Within DFT (PBE), AgAs2LaZn (P3m1) (+5.4% shear strain between [1-100] and [0001]) is found to have a calculated smallest direct gap of 0.390 eV.
Within DFT (PBEsol), InO4V (I4_1/a) is found to have a calculated smallest direct gap of 1.681 eV.